DFT results

gaseous GaMe(CF3), name: methyl(trifluoromethyl)gallium by ωB97M-V without VV10//ωB97X-D3(BJ) → dipole moment 2.98 D
gaseous W(CO)2, name: dicarbonyltungsten by ωB97M-V without VV10//ωB97X-D3(BJ) → dipole moment 5.71 D
gaseous SnH3(OiPr) by PBE0-D3(BJ) → dipole moment 1.26 D, HOMO energy -7.44 eV, calculated HOMO-LUMO gap 7.00 eV, zero-point energy 309.3 kJ/mol, standard entropy at 298 K 380 J/(mol K), harmonic wavenumber of the strongest infrared band 1933 cm-1
gaseous SiH3(nBu), name: butylsilane by ωB97M-V without VV10//ωB97X-D3(BJ) → dipole moment 0.95 D
gaseous RhH(C2H4)Cp(OH) by ωB97X-D3(BJ) → dipole moment 3.30 D
gaseous IrCp(OH2), name: aqua(cyclopentadienyl)iridium by ωB97M-V without VV10//ωB97X-D3(BJ) (remark: a ground state's spin is unsure) → dipole moment 3.74 D
an isolated pair of neutral Ag and Ir atoms, lowest electronic state found, positive if the Ir end is positive by scalar-relativistic r²SCAN → dipole moment (0.9 Å apart) -0.04 D, dipole moment (1 Å apart) 0.73 D, dipole moment (1.1 Å apart) 1.86 D, dipole moment (1.2 Å apart) 2.59 D, dipole moment (1.3 Å apart) 1.59 D, dipole moment (1.4 Å apart) 0.86 D
gaseous TaBr5 by ωB97X-D3(BJ) → dipole moment 0.01 D